We ran WC on Ni3Cu2Al5 (P4/mmm) (-1.5% uniaxial strain along [110]) and found that its calculated VBM–CBM gap is 0.00 eV.
When La2MnCoSi2 (P-4m2, no. 115) (uniaxially strained by +2.4% along [110]) is calculated with DFT (PBEsol), the calculated VBM–CBM gap is 0.00 eV.
When GaSe (P63/mmc) is measured, the band gap is 2.09 eV (hexagonal). When beta-GaSe is calculated with DFT-LDA, the calculated VBM–CBM gap is 0.80 eV.
We ran HSE03 on LiBiHfTiO6 (F-43m, no. 216) and found that its calculated VBM–CBM gap is 2.34 eV.
Experiment gives MnPS3 (C2/m) an optical gap of 3.0 eV (monoclinic). When MnPS3 (C2/m, no. 12) is calculated with r2SCAN meta-GGA, the calculated VBM–CBM gap is 1.73 eV.
When TiGe3O8 (C2/m, no. 12) is calculated with DFT (PBEsol), the calculated VBM–CBM gap is 1.67 eV.
We ran r2SCAN meta-GGA on SrGaAl2Si (P-3m1, no. 164) (uniaxially strained by -1% along [1-100]) and found that its calculated VBM–CBM gap is 0.00 eV.
We ran DFT-LDA on Ba3Pb2O7 (I4/mmm, no. 139) and found that its calculated VBM–CBM gap is 0.33 eV.